Calculated properties

We ran LAK on r2SCAN geometries on an O atom (bonded to 2 In, 1 Ga and 1 Zn; 2.98 Å from the defect) at an O vacancy holding two H (charge 0; as two H on metals; the missing O was bonded to 1 In and 2 Ga; nearest metals Ga at 1.6 Å, In at 2.2 Å, Ga at 2.5 Å, Zn at 2.9 Å and Ga at 3.6 Å) in amorphous InGaZnO4 of low density (5.53 g/cm³) (remark: such values missed their lab check; a learned potential made the glass) and found that its ¹⁷O quadrupole coupling C_Q (eQV_zz/h) is 2.83 MHz.
When an O atom (bonded to 2 In, 1 Ga and 1 Zn; 3.27 Å from the defect) at an O vacancy (charge 0; the missing O was bonded to 2 In, 1 Ga and 1 Zn; nearest metals Zn at 1.4 Å, In at 2.3 Å, In at 2.4 Å, Ga at 2.4 Å and Zn at 3.5 Å) in amorphous In-Ga-Zn oxide (In:Ga:Zn = 2:1:1) is calculated with DFT (r2SCAN) (remark: such values missed their lab check; a learned potential made the glass; it may ionize in a larger cell), the ¹⁷O quadrupole coupling C_Q (eQV_zz/h) is 4.30 MHz and the η (EFG) is 0.49.
When an O atom (bonded to 1 In and 1 Ga; 2.94 Å from the defect) at an O vacancy (charge 0; the missing O was bonded to 2 In, 1 Ga and 1 Zn; nearest metals In at 1.7 Å, Zn at 1.9 Å, In at 2.5 Å, Ga at 2.6 Å and Zn at 3.5 Å) in amorphous In-Ga-Zn oxide (In:Ga:Zn = 4:2:3) is calculated with DFT (r2SCAN) (remark: such values missed their lab check; a learned potential made the glass; it may ionize in a larger cell), the ¹⁷O quadrupole coupling C_Q (eQV_zz/h) is 4.92 MHz and the η (EFG) is 0.45.
When an O atom (bonded to 1 In, 1 Ga and 2 Zn; 2.80 Å from the defect) at an O vacancy holding one H (charge -1; as H on metal; the missing O was bonded to 2 Ga and 1 Zn; nearest metals Ga at 1.6 Å, Zn at 2.0 Å, In at 3.0 Å, Zn at 3.2 Å and Zn at 3.4 Å) in amorphous oxide with a metal composition of In:Ga:Zn = 1:1:2 is calculated with LAK on r2SCAN geometries (remark: such values missed their lab check; a learned potential made the glass; it may ionize in a larger cell; metals trap two of the electrons, and in HSE06 such forms are almost never as stable as charge +1; includes a lasting rearrangement of the glass), the ¹⁷O quadrupole coupling C_Q (eQV_zz/h) is 2.22 MHz.